Computed values

The Ga_{Zr}-N_{O} associate in monoclinic zirconium oxide (charge +1, spin 1/2, on the O site with 3 Zr at a mean 2.09 Å, about C1 symmetry, nucleus: Zr with 6 O at 2.03 to 2.30 Å and 1 N at 2.23 Å, 2.23 Å from the atom with the most spin) was studied in PBEsol on HSE06 geometries (remark: this charge is never the stable one), where its quadrupolar coupling constant of ⁹¹Zr equals -52.0 MHz and its net spin within the atom's Voronoi cell equals -0.009 electrons.
Within HSE, Ga on Hf's site next to N on O's site in HfZrO4 (Pc) (polar orthorhombic phase, Hf and Zr in alternate (001) planes, charge +3, spin 1/2, on the O site with 1 Hf and 2 Zr at a mean 2.11 Å, about C1 symmetry, nucleus: Zr with 7 O at 2.03 to 2.36 Å, 3.31 Å from the atom with the most spin) is found to have a quadrupolar coupling constant of ⁹¹Zr of -51.0 MHz, a ηQ of 0.21, a net spin within the atom's Voronoi cell of 0.010 electrons, a PAW-sphere s spin population of the atom of 0.002 electrons, a spin-up minus spin-down p occupation in the atom's PAW sphere of 0.001 electrons and a Nd↑ − Nd↓ in the atom's PAW sphere of 0.006 electrons.